{"formula": "In-Ga-Zn oxide (amorphous, 1:2:1 metal atomic ratio)", "case": "In atom (with a share of the trapped electrons; neighbours O at 2.08, 2.19, 2.31 and 2.38 Å; nearest metal Ga at 2.71 Å; 3.11 Å from the defect) at an O vacancy holding one H (charge -1; as H on metal; the missing O was bonded to 1 In and 2 Ga; nearest metals Ga at 1.9 Å, In at 2.0 Å, Ga at 2.5 Å, Zn at 2.7 Å and In at 3.1 Å)", "xc": "r²SCAN", "remark": "such values missed their lab check, which had only other elements; a learned potential made the glass; metals trap two of the electrons, and in HSE06 such forms are almost never as stable as charge +1; includes a lasting rearrangement of the glass", "¹¹⁵In quadrupole coupling C_Q (eQV_zz/h) [MHz]": -318, "asymmetry parameter η of the electric field gradient tensor": 0.50}
{"formula": "hexagonal zirconium diboride", "sg": "P6/mmm", "case": "vacancy-mediated yttrium diffusion, on Zr's site, paired with a vacancy of Zr", "xc": "r²SCAN", "remark": "not checked against measurements; activation energies built on it missed their lab check", "E_m in the (001) plane [eV]": 5.96, "upper-bound activation energy for migration in three dimensions [eV]": 8.80, "energy of the highest solute–vacancy exchange transition state above the lowest-energy solute–vacancy pair [eV]": 4.76}
{"formula": "NiSi2", "sg": "Fm-3m", "case": "Fe on Si's site", "xc": "PBEsol on r2SCAN geometries", "remark": "not checked against measurements", "solution energy of Fe relative to bulk Fe and bulk Si [eV]": 0.30}
{"formula": "ordered Hf0.5Zr0.5O2", "sg": "Pc", "case": "N_O, on the O site with 2 Hf + 2 Zr neighbours at a mean 2.19 Å, net spin 0 μB at charge +7 and 1 μB at charge +6, in a metastable form at charge +6", "xc": "r²SCAN", "remark": "it has rearranged away from the named sites; one charge is never the lowest (negative U); an unsure charge correction; a lower structure may be missing; from an extrapolated curve; such barriers missed their lab check, and real ones can be far lower", "classical electron-capture energy barrier from the crossing of the configuration-coordinate curves, initial charge +7 [eV]": 0.17, "Marcus barrier for electron capture in charge state +7 [eV]": 0.08}
{"formula": "initially bare Au(111), after adsorbing 20.6 F per nm²", "case": "0.87 nm² cell", "xc": "r2SCAN+rVV10", "remark": "a rebuilt layer, which a real surface needn't reach", "number of back bonds broken in the simulation cell": 32}
{"formula": "m-hafnium oxide", "case": "(Ca_Hf–Li_i) defect complex, charge 0, spin 1/2, about C1 symmetry, nucleus: Hf with 7 O at 2.05 to 2.20 Å, 3.52 Å from the atom with the most spin", "xc": "HSE", "remark": "this charge is never the stable one; the isotropic part lacks core polarization", "hafnium-177 hyperfine interaction tensor eigenvalue closest to zero [MHz]": -8.09, "intermediate-magnitude principal value of the ¹⁷⁷Hf hyperfine tensor [MHz]": -8.99, "hafnium-177 hyperfine interaction tensor eigenvalue farthest from zero [MHz]": -9.79}
{"formula": "[La(C2H4NO2)2(H2O)5]+ (solvent: water)", "case": "capped square antiprismatic, singlet, ligand bound by 2 amine N and 2 carboxyl O; ligand, in any protonation state: glycinate", "xc": "ωB97M-V/SMD//B3LYP-D4 with no outer waters", "IAO charge on La [e]": 1.61, "mean intrinsic atomic orbital charge per glycinate ligand [e]": -0.62, "average IAO charge per water ligand [e]": 0.13, "intrinsic atomic orbital (IAO) charge of the most positive hydrogen [e]": 0.424}
{"formula": "MgZn7Se8", "sg": "F-43m", "case": "As on Se's site, an ordered alloy, on the 16e site with 4 Zn neighbours at a mean 2.47 Å", "xc": "r²SCAN", "arsenic Bader net charge at a total defect charge of +1 [e]": -0.42, "arsenic Bader net charge at a total defect charge of 0 [e]": -0.67, "arsenic Bader net charge at a total defect charge of -1 [e]": -0.83}